DFT results

crystal; case; method; remark; ΔE_B(Ti 2p3/2) relative to the substrate line [eV]; Ti 2p3/2 core-level shift excluding final-state screening, relative to the same line of the substrate [eV]; Ti 2p3/2 final-state shift vs. the substrate line [eV]
(001)-oriented anatase TiO2 after surface hydroxylation (4.7 × 10¹⁴ terminal OH groups/cm²); "surface Ti atom (bonded to 6 O; 1.5 Å below the adsorbate-free surface's top heavy atom) beside reacted NF3 (split into NO (with O from the slab, with no bond to the surface) and 3 × F (on Ti)), surface coverage 0.78 nm⁻²"; r2SCAN ΔSCF on r2SCAN+rVV10 geometries; "its lab check passed, but had no case like this; the real surface's full reconstruction is left out; other products may be lower; less sure for a transition metal in a compound"; -0.05; -0.35; 0.30